Crystal & Space group & Case & Theory & Remark & Result \\
\hline
FeNiB8 & C2/m, no. 12 & - & revPBE & - & DOS near EF (about ±0.2 eV) 0.480 states/eV per atom; degree of spin polarisation around EF -18.64 %; largest on-site spin moment 0.370 μB \\
Cs2AgYCl6 & Fm-3m, no. 225 & under biaxial strain of +1% in the (001) plane & PBEsol & without LO-TO splitting & ω_max(Γ) 291 cm^-1 \\